Compound; Symmetry; System; Method; Remark; Result
interstitial hydrogen in amorphous indium gallium zinc oxide (In:Ga:Zn = 4:1:1); -; -; HSE06 (relaxed in HSE06); "a learned potential made the glass; not checked against measurements"; site-to-site spread (SD) of the lowest single-hop O–O proton transfer barrier, q = +1 0.20 eV
aqueous conversion of [WO3(H3SiO4)]⁻ (tetrahedral, singlet, ligand bound by 1 O, protonated at O ×3) to [WO2(H3SiO4)(OH)2]⁻ (square pyramidal, singlet, ligand bound by 1 O, protonated at O ×3); -; "balanced by liquid water; ligand, in any protonation state: silicate"; ωB97M-V/SMD//B3LYP-D4 with no outer waters; not checked against measurements; standard-state Gibbs free energy change (25 °C) 9.8 kJ mol⁻¹
dissociative attachment process e + CH2FI → F⁻ + CH2I in the gas phase; -; -; PBE0-D3(BJ)//ωB97X-D3(BJ); not checked against measurements; thermochemical threshold Eth(0 K) 1.29 eV
gaseous GeCl3(OMe)⁻; -; doublet, anion of: trichloro(methoxy)germane; ωB97X-D3(BJ); -; "stockholder (Hirshfeld) charge on Ge 0.29 e; lowest net atomic charge on Cl from Hirshfeld population analysis -0.36 e; highest net charge on an individual chlorine atom from Hirshfeld population analysis -0.28 e; sum of Hirshfeld atomic charges over the OCH3 ligand -0.30 e; Hirshfeld spin density on Ge 0.43; least positive Hirshfeld spin population of any chlorine atom 0.09"
gaseous trimethyl(trimethylphosphine)gold (AuMe3(PMe3)); -; "C atom (bonded to 3 H and Au; one of 3 alike), isolated molecule"; RPBE ΔSCF on r2SCAN+rVV10 geometries; its lab check passed, but lacked some of these elements; "C 1s binding energy (referenced to the vacuum level, calibrated to one measured line) 288.62 eV; C 1s core-level shift with respect to C bound to 4 H atoms in gaseous CH4 -2.22 eV"
the aqueous cleavage of the Ti-O bond of Ti(OH)3-OTi(OH)3 (a cluster model of TiO2) by Cl⁻; -; 3 further explicit waters, etchant at 1 mol/L, a path on which the metal first binds the new group; r2SCAN-D4/SMD//B3LYP-D4; "this method missed its lab check; the metal has fewer neighbors than in many solids, so may react far more easily than its film; the metal may hold too few waters; ωB97M-V's barriers on metals are below measured ones; forms with a further bridge, which can be much lower, were left out"; "activation free energy at 25 °C (largest rise from the reactants or any earlier minimum) 62.4 kJ mol⁻¹; log10 k (Eyring, per bond, k in s⁻¹, 25 °C, 1 M etchant) 1.9"
β-Si3N4(0001) with 6.0 Cl and 6.0 NH per nm²; -; "band of the antisymmetric Si-N stretch of NH bonded to two Si (mixed with the bend of NH bonded to two Si; motion of the slab's own bonds; 9 modes per cell), 1.5 nm² cell"; DFT (PBEsol); such values missed their lab check in r2SCAN+rVV10; ω_harm (intensity-weighted mean) 942 cm⁻¹
O vacancy with 2 added F atoms near the amorphous Al2O3/amorphous In3GaZn2O8 interface; -; 0.4 Å into the amorphous Al2O3 from interface 2; HISS; "one site in one model; includes a wider rearrangement of the stack; not checked against measurements"; E_bind(2 F) referenced to free atoms, positive for binding, q = 0 for both initial and final states 10.87 eV
free pair of neutral nickel and silver atoms; -; lowest electronic state found, relative to the separate atoms; scalar-relativistic PBE0; not checked against measurements; "interatomic potential energy U(r) at r = 0.7 Å 588.0 eV; interatomic potential energy U(r) at r = 0.8 Å 348.1 eV; interatomic potential energy U(r) at r = 0.9 Å 215.8 eV; interatomic potential energy U(r) at r = 1 Å 136.5 eV; interatomic potential energy U(r) at r = 1.1 Å 86.85 eV; interatomic potential energy U(r) at r = 1.2 Å 55.21 eV"
the gas-phase reaction InH2(NMe2) → InH(NMe2) + H; -; -; r2SCAN-D4//PBE0-D3(BJ); not checked against measurements; DH_298 (bond dissociation enthalpy) 290.5 kJ mol⁻¹
wurtzite Al0.83Sc0.17N with 50% Ga on the cation sublattice; -; stress-free, one quasi-random Ga24Al16Sc8N48 cell, uniform polarization reversal through the layered hexagonal structure; HSE06 on r2SCAN+rVV10 geometries; not checked against measurements; ferroelectric switching barrier 288.0 meV per formula unit
InGaZnO4; P2/m; vacancy of In next to a vacancy of O, Ga and Zn ordered in rows, charge -1, on the O site with 1 Zn at 1.98 Å and 3 In at 2.15 to 2.17 Å and the In site with 6 O at 2.15 to 2.21 Å, atom: In with 5 O at 2.08 to 2.23 Å, 2.4 Å from the defect; HSE06 ΔSCF on r2SCAN geometries; such values missed their lab check, which had only other elements; "In 3d BE shift referenced to the same crystallographic site in the pristine host 0.16 eV; In 3d BE shift referenced to the mean over In sites in the pristine host 0.13 eV"
free pair of neutral selenium and iridium atoms; -; lowest electronic state found, classical scattering by the repulsive part of the potential, by centre-of-mass energy; scalar-relativistic MP2; not checked against measurements; "momentum transfer cross-section σmt at a collision energy of 100 eV 4.71 Å²; momentum transfer cross-section σmt at a collision energy of 300 eV 3.14 Å²; momentum transfer cross-section σmt at a collision energy of 1000 eV 1.78 Å²; momentum transfer cross-section σmt at a collision energy of 3000 eV 0.990 Å²"
amorphous In-Ga-Zn-O (In:Ga:Zn = 3:1:1); -; "Ga atom (neighbours O at 1.88, 1.90, 1.93 and 2.03 Å; H at 1.66 Å; nearest metal Zn at 2.89 Å; 1.66 Å from the defect) at an O vacancy holding two H (charge 0; as two H on metals; the missing O was bonded to 3 In and 1 Ga; nearest metals Ga at 1.8 Å, In at 2.3 Å, In at 2.7 Å, In at 2.7 Å and In at 3.4 Å)"; LAK ΔSCF on r2SCAN geometries; "not checked against measurements; a learned potential made the glass"; Ga 2p XPS binding energy shift vs. the mean over Ga atoms in the defect-free film -0.15 eV
a-In-Zn-O (cation ratio In:Zn = 1:5); -; "Zn atom (neighbours O at 1.94, 1.95 and 1.95 Å; nearest metal Zn at 2.81 Å; 2.3 Å from the defect) at an O vacancy (charge +1; the missing O was bonded to 4 Zn; nearest metals Zn at 1.8 Å, Zn at 2.1 Å, Zn at 2.3 Å, Zn at 2.6 Å and Zn at 3.6 Å)"; LAK on r2SCAN geometries; "a learned potential made the glass; it may ionize in a larger cell; this form is never the stable one in HSE06"; "s-projected atomic spin population (PAW sphere) 0.028 electrons; on-site p spin magnetisation within the PAW radius 0.034 electrons; net spin of d character in the atom's projector augmented-wave sphere 0.006 electrons"
gaseous Ti(CF3)Cl3; -; name: trichloro(trifluoromethyl)titanium; ωB97M-V//ωB97X-D3(BJ); -; "Ti 3d character of the excess-electron orbital in the relaxed anion 78 %; Cl 3p character of the excess-electron orbital in the relaxed anion 14 %; weight of the relaxed anion's excess-electron orbital outside the span of the occupied free-atom shells 7 %; excess-electron orbital RMS radius (optimised anion) 1.2 angstrom"
hydroxylated hexagonal La2O3(0001) surface at a coverage of 10.0 OH nm⁻²; -; "C atom (in C6H16HfN2; bonded to 3 H and C; one of 2 alike) of the adsorbed product of the step O-H* + O-Hf(NEtMe)3* → (O)2Hf(NEtMe)2* + HNEtMe (earlier: Hf(NEtMe)4 binds at O-H and loses NEtMe as HNEtMe), coverage 0.83 per nm²"; r2SCAN+rVV10; "one of several forms of this termination; the surface is metastable, as it has a lower form; the product may have lower forms"; "r(C-H) 1.09 angstrom; length of the C–C bond 1.53 angstrom; height above the topmost non-hydrogen atom of the adsorbate-free surface 2.7 angstrom"
Si; Fd-3m, cubic; cleavage along the (111) plane, cut between atomic planes 2.36 Å apart; r2SCAN meta-GGA; -; "decohesion stress at 0.15 Å opening without atomic relaxation 12.4 GPa; decohesion stress at 0.3 Å opening without atomic relaxation 18.8 GPa; decohesion stress at 0.45 Å opening without atomic relaxation 21.6 GPa; decohesion stress at 0.6 Å opening without atomic relaxation 22.3 GPa; decohesion stress at 0.8 Å opening without atomic relaxation 21.4 GPa; decohesion stress at 1.05 Å opening without atomic relaxation 19.0 GPa"
amorphous In-Ga-Zn oxide (In:Ga:Zn = 1:1:2); -; "In atom (bonded to 5 O; 3.43 Å from the defect) at an O vacancy (charge 0; the missing O was bonded to 1 In and 2 Zn; nearest metals In at 1.8 Å, Zn at 1.8 Å, Zn at 2.2 Å, Zn at 2.8 Å and In at 3.4 Å)"; r2SCAN meta-GGA; "not checked against measurements; a learned potential made the glass; with the core hole its sign may differ"; "initial-state ΔBE(In 1s) vs. the In mean in the defect-free film -0.03 eV; initial-state indium 1s core-electron binding energy minus that of the same atom without the defect -0.11 eV"
the gas-phase reaction ZrI4 + H2S → ZrI3(SH) + HI; -; -; ωB97M-V//PBE0-D3(BJ); not checked against measurements; "reaction enthalpy ΔHr at T = 298 K 50.4 kJ mol⁻¹; ΔGr at 298 K and 1 bar 43 kJ mol⁻¹; ΔGr at 500 K and 1 bar 37 kJ mol⁻¹; ΔGr at 700 K and 1 bar 30 kJ mol⁻¹"
P at a Σ = 7 (0001) twist boundary in hcp Ru; -; substituting on the most compressed Ru site, one solute atom per 1.33 nm²; r2SCAN meta-GGA; this method missed its lab check; segregation energy ΔE_seg from a bulk Ru substitutional site (negative if bound) -0.25 eV
reactant complex of the gas-phase reaction Hf(N(CH3)2)3Cp + C6H5OH → Hf(OC6H5)(N(CH3)2)3 + CpH; -; "singlet; second reactant: a molecular model of a phenolic hydroxyl; surface modeled: an oxidised carbon mask, or a resist"; ωB97X-D3(BJ); -; "d(H–C) for the bond formed by the reaction 2.96 angstrom; bond order (Mayer) of the H–C bond formed on going from reactants to products 0.00"
the reaction CHNH* → CH* + NH* on Ni/Si-terminated NiSi(010) (axes b < a < c); -; -; RPBE//rev-vdW-DF2; not checked against measurements; ΔE of reaction with adsorbates at infinite separation -0.59 eV
polar Pca2₁ phase of HfO2 with 6.25 cat.% Mn and compensating vacancies on 3.12% of O sites; -; stress-free, one quasi-random Hf30Mn2O62 cell, single domain, axis 1 the long one and 3 along the polarization as counted from fluorite; DFT-LDA; not checked against measurements; "piezoelectric coefficient d33 -2.1 pm/V; piezoelectric coefficient d31 -1.3 pm/V; piezoelectric coefficient d32 -2.2 pm/V; piezoelectric coefficient d15 -1.6 pm/V; piezoelectric coefficient d24 7.4 pm/V; thin-film piezoelectric coefficient d33,f along c, substrate-clamped -3.34 pm/V"